| compound | system | theory | onsite force constant Φ_ii of the beryllium atom along any direction [eV/Å²] |
|---|---|---|---|
| beta-silicon carbide | Be_{Si} defect, charge -2 | PBEsol | 10.4 |